formula  symmetry  theory  remark  ΔE_mix vs. I4̄2d GeSi₂N₄ and I4̄2d HfSi₂N₄ [meV atom⁻¹]
HfGeSi₄N₈  I4̄  MACE-MPA-0 (machine-learned potential)  doubtful: the cell and its end members may not have kept one structure  46.38